MgZn3S3Te [P3m1], +3% uniaxial strain along [11-20] by MACE-MPA-0 (machine-learned potential) → energy relative to the unstrained cell 3.620 meV/atom, uniaxial stress, positive in tension 1.666 GPa
B1 magnesia, +3% biaxial strain in the (111) plane by GGA-PBE → energy relative to the unstrained cell 18.82 meV/atom, mean in-plane stress, positive in tension 9.933 GPa
Sn2GeSi2 [R3m], -1% biaxial strain in the (0001) plane by GFN1-xTB (tight binding) → energy relative to the unstrained cell 1.938 meV/atom, mean in-plane stress, positive in tension -1.143 GPa
tetragonal perovskite PTO, -0.75% uniaxial strain along [001] by GGA-PBE → energy relative to the unstrained cell 0.155 meV/atom, uniaxial stress, positive in tension -0.205 GPa